First-principles data

| Formula | Symmetry | Case | Theory | Remark | Result |
|---|---|---|---|---|---|
| Na2TaNbO6 | R3 | -1.5% biaxial strain in the (0001) plane | PBEsol | - | calculated energy gap 2.83 eV |
| AlIn3N2Sb2 | Cmm2 | - | PBE | - | cell volume per atom 22.9 A^3/atom |
| GaIn3As4 | P-43m | in the unit cell of In3GaSb4 | PBE | doubtful; without LO-TO splitting | highest-frequency Γ mode without LO–TO splitting 143 1/cm |
| α-cristobalite SiO2 | P41212 | - | PBEsol | - | hole effective mass (harmonic mean over directions) 1.775 m₀ |
| Ge2N2O | Cmc21 | -1% (100) biaxial strain | PBE | - | effective mass of electrons 0.32 m₀ |
| GaIn3N2As2 | P3m1 | - | MACE-MPA-0 (machine-learned potential) | - | lowest optical-branch frequency at the BZ center (negative for an imaginary mode) 46.56 1/cm |
| Ge2Sb2Se5 | Cm | -0.8% (010) biaxial strain | MACE-MPA-0 (machine-learned potential) | - | cell volume per atom 27.7 A^3/atom |
| Al2Rh | Fm-3m | - | r²SCAN | - | calculated energy gap 0.00 eV |
| HfWSi2 | Pmmm | at 3 GPa | r²SCAN+rVV10 | - | N(E) within ~0.2 eV of EF 0.490 states/eV per atom; avg. Fermi velocity vF 5.729 10⁵ m/s |
| NbSiC2 | P63mc | - | SevenNet-l3i5 (machine-learned potential) | - | GH 59.42 GPa; polycrystalline Young's modulus (Hill) 160.5 GPa; second-order elastic constant C11 292.0 GPa; second-order elastic constant C12 117.5 GPa; second-order elastic constant C13 122.2 GPa; second-order elastic constant C33 301.4 GPa |
| Cu2ZnHfS4 | I-4 | +1% uniaxial strain along [110] | PBEsol | - | E_strain 0.324 meV per atom; applied uniaxial stress (σ > 0 for tension) 0.588 GPa |
| ZnMgSi2As4 | I-4 | ε_[110] = -3.6%, uniaxial | r²SCAN | - | cell volume per atom 22.1 A^3/atom |
| HfCe2O6 | Immm | ε_[100] = +3%, uniaxial | PBEsol | - | hole effective mass (harmonic mean over directions) 1.569 m₀; E_strain 6.410 meV per atom; applied uniaxial stress (σ > 0 for tension) 5.729 GPa |
| Co4NbTi | Pmma | +1.6% (010) biaxial strain | PBE | - | calculated energy gap 0.00 eV |
| Zn3MgO4 | P-43m | +3% strain along [001], no Poisson relaxation | rigid-ion Morse (force field) | - | E_strain 5.275 meV per atom; applied uniaxial stress (σ > 0 for tension) 4.716 GPa |
| LaCeNiO4 | I4mm | - | PBE | doubtful | N(E) within ~0.2 eV of EF 0.918 states/eV per atom; maximum local spin moment 0.001 μB; spin polarization near EF 81.51 % |